Simulation summary

amorphous InGaZnO4 of low density (5.24 g/cm³), O atom (of a hydroxyl; neighbours Zn at 1.97 Å (which has 5 O), In at 2.14 Å (6 O); H at 0.978 Å; 0.98 Å from the defect) at interstitial H (charge -1; as a hydroxyl; nearest metals Zn at 2.5 Å, In at 2.7 Å, In at 2.9 Å, Zn at 3.0 Å and In at 3.4 Å) / LAK on r²SCAN geometries (remark: such values missed their lab check; a learned potential made the glass; the structure isn't a minimum in HSE06; it may ionize in a larger cell; metals trap two of the electrons, and in HSE06 such forms are almost never as stable as charge +1; the sign means little, as η is near 1) / nuclear quadrupole coupling constant C_Q of ¹⁷O: -5.48 MHz / EFG tensor asymmetry: 0.95
In-Ga-Zn oxide (amorphous, 3:1:1 metal atomic ratio), O atom (bonded to 2 In, 1 Ga and 1 Zn; 3.79 Å from the defect) at an O vacancy holding one H (charge +1; as H on metal; the missing O was bonded to 3 In; nearest metals In at 2.1 Å, In at 2.1 Å, In at 2.1 Å, Ga at 3.5 Å and In at 3.8 Å) / r2SCAN meta-GGA (remark: such values missed their lab check; a learned potential made the glass) / nuclear quadrupole coupling constant C_Q of ¹⁷O: -2.43 MHz / EFG tensor asymmetry: 0.55
In-Ga-Zn oxide (amorphous, 1:2:1 metal atomic ratio), O atom (bonded to 1 In and 2 Ga at 1.82 to 2.13 Å), defect-free, melt-quenched sample 2 / LAK on r²SCAN geometries (remark: such values missed their lab check; a learned potential made the glass) / nuclear quadrupole coupling constant C_Q of ¹⁷O: 4.52 MHz
indium zinc oxide (amorphous, 5 In per 1 Zn), O atom (bonded to 4 In; 2.84 Å from the defect) at interstitial H (charge +1; as a hydroxyl; nearest metals In at 2.6 Å, In at 2.7 Å, In at 2.7 Å, In at 2.8 Å and In at 3.0 Å) / HSE06 on r²SCAN geometries (remark: such values missed their lab check; a learned potential made the glass) / nuclear quadrupole coupling constant C_Q of ¹⁷O: -2.26 MHz